First-principles data

formula, symmetry, system, theory, remark, result
NbRu4Ta2W, P4mm, at 8 GPa, r2SCAN meta-GGA, -, computed band gap 0.00 eV
Mg2PI, R3m, -, PBEsol+D3(BJ), -, mean electron effective mass 0.18 m_e
La2FeAlO6, R-3, -1% biaxial strain in the (0001) plane, DFT (PBEsol), -, lattice constant a 5.310 Å; lattice constant c 13.09 Å; density 7.116 g/cm³; mean distance to the nearest neighbour 1.999 Å; shortest distance from La to its first shell of neighbours 2.470 Å; longest distance from La to its first shell of neighbours 2.470 Å
Zr3Mo2WN6, P3m1, -, DFT (PBE), -, density of states within about 0.4 eV of the Fermi level 0.389 states/eV per atom
O6Sr2TiZr, P4/mbm, -, rigid-ion Morse (force field), -, volume 13.1 Å³/atom
CoPd2Si6, P-3m1, -, MACE-MPA-0 (machine-learned potential), doubtful: it relaxed to a cell whose proportions differ from the given one's by over 8%; without LO-TO splitting, highest zone-center phonon frequency 358 cm-1
Fe3Sn2Ti3, P-6m2, -, vdW-DF-C09, -, density of states within about 0.2 eV of the Fermi level 1.120 states/eV per atom; spin polarisation near the Fermi level 1.73 %; largest spin moment on one atom 2.016 μB
Ag2GeHgS4, I-4, -, PET-MAD-S 1.6 (machine-learned potential), without LO-TO splitting, highest zone-center phonon frequency 349 cm-1
IIn, Cmcm, under uniaxial strain of -0.8% in the [010] direction, r2SCAN+D3(BJ), -, mean electron effective mass 0.25 m_e
AsGaInSb, Pmm2, -, PET-OMat-S (machine-learned potential), without LO-TO splitting, highest zone-center phonon frequency 210 cm-1
GaInN3Sc, Imm2, "biaxial ε_∥ = -1.2%, (001) plane", DFT (PBEsol), -, lattice constant a 3.337 Å; lattice constant b 3.348 Å; lattice constant c 14.52 Å; density 5.559 g/cm³; mean distance to the nearest neighbour 2.036 Å; shortest distance from Ga to its first shell of neighbours 1.978 Å
zinc blende CGe, F-43m, "-2.25% biaxial strain in (110), no Poisson relaxation", DFT (PBEsol), without LO-TO splitting, highest zone-center phonon frequency 703 cm-1
CoRu3Si8, Pmmm, -, MACE-MPA-0 (machine-learned potential), doubtful: it relaxed to a cell whose proportions differ from the given one's by over 8%, formation energy -0.38 eV/atom
Cr3BTeO9, P63, -, PBE+U, -, net magnetic moment 0.64 μB/atom
O8Ti3W, P2/m, -, TPSS, doubtful: it includes the strain energy of another functional's geometry, formation energy -2.73 eV/atom
delta-WN, P-6m2, -0.5% biaxial strain in the (11-20) plane, SCAN, -, computed band gap 0.00 eV